Computed values

* 4H-silicon carbide, vanadium-on-Si substitution, 4H, Si(k) site, q = +1, defect concentration 1×10²⁰ cm⁻³, free-carrier scattering neglected, directionally averaged: HSE06 (partly with r2SCAN force constants) + T-matrix and Boltzmann transport (remark: the same calculation in r2SCAN missed its lab check on dopants that give free carriers; from a small supercell, whose images affect the defect strongly) κ<sub>L</sub> (300 K, defect mass perturbation only) 332 W/m-K